Computed values

Ge2BiSb3Te8 (Pm, monoclinic), two-dimensional structure, 1 layer | LDA (VWN) | calculated electronic band gap 0.30 eV